First-principles data

1. gas-phase dissociative ionization e⁻ + YCl2(OtBu) → YCl(OtBu)⁺ + Cl + 2 e⁻: CCSD(T)//ωB97X-D3(BJ) (remark: not checked against measurements) thermodynamic threshold (T = 0 K) 11.20 eV
2. gas-phase dissociative ionization e⁻ + Co(CO)(NO)(NMe3) → Co(CO)(NO) + NMe3⁺ + 2 e⁻: PBE0-D3(BJ)//ωB97X-D3(BJ) (remark: not checked against measurements) thermodynamic threshold (T = 0 K) 8.81 eV
3. gas-phase dissociative ionization e⁻ + ScCl3(SMe2) → ScCl3⁺ + Me2S + 2 e⁻: CCSD(T)//ωB97X-D3(BJ) (remark: not checked against measurements) thermodynamic threshold (T = 0 K) 12.48 eV
4. the gas-phase dissociative ionization e⁻ + InMe2(SMe) → InMe2 + SMe⁺ (rearranged) + 2 e⁻: B2GP-PLYP-D3(BJ)//ωB97X-D3(BJ) (remark: not checked against measurements) thermodynamic threshold (T = 0 K) 11.03 eV
5. gas-phase dissociative ionization e⁻ + PtCl2(tmeda) → PtCl(tmeda) + Cl⁺ + 2 e⁻, tmeda: tetramethylethylenediamine: ωB97M-V//ωB97X-D3(BJ) (remark: not checked against measurements) thermodynamic threshold (T = 0 K) 17.02 eV
6. the gas-phase dissociative ionization e⁻ + Pd(NH2)(hfac) → Pd(hfac)⁺ + NH2 + 2 e⁻, hfac: hexafluoroacetylacetonato: ωB97M-V//ωB97X-D3(BJ) (remark: not checked against measurements) thermodynamic threshold (T = 0 K) 10.84 eV
7. gas-phase dissociative ionization e⁻ + GaMe2(iPr-amd) → GaMe(iPr-amd) + CH3⁺ + 2 e⁻, iPr-amd: N,N'-diisopropylacetamidinato: PBE0-D3(BJ)//ωB97X-D3(BJ) (remark: not checked against measurements) thermodynamic threshold (T = 0 K) 13.23 eV
8. the gas-phase ion-pair formation e⁻ + Pt(OH)(dmap) → Pt(dmap)⁺ + OH⁻ + e⁻, dmap: 1-dimethylamino-2-propoxo: ωB97M-V//ωB97X-D3(BJ) (remark: not checked against measurements) thermodynamic threshold (T = 0 K) 8.59 eV
9. gas-phase dissociative ionization e⁻ + SiCl2(OSiMe3) → SiCl2 + OSiMe3⁺ (rearranged) + 2 e⁻: CCSD(T)//ωB97X-D3(BJ) (remark: not checked against measurements) thermodynamic threshold (T = 0 K) 9.95 eV
10. gas-phase dissociative ionization e⁻ + MoCl2(PMe3) → MoCl2⁺ + PMe3 + 2 e⁻: CCSD(T)//ωB97X-D3(BJ) (remark: not checked against measurements) thermodynamic threshold (T = 0 K) 10.43 eV
11. the gas-phase dissociative ionization e⁻ + Pt(CO)3(SMe2) → Pt(CO)3 + Me2S⁺ + 2 e⁻: r²SCAN-D4//ωB97X-D3(BJ) (remark: not checked against measurements) thermodynamic threshold (T = 0 K) 8.97 eV
12. gas-phase dissociative electron attachment e⁻ + Sc(NEtMe)2(OH) → Sc(NEtMe)2 + OH⁻: B2GP-PLYP-D3(BJ)//ωB97X-D3(BJ) (remark: not checked against measurements) thermodynamic threshold (T = 0 K) 3.83 eV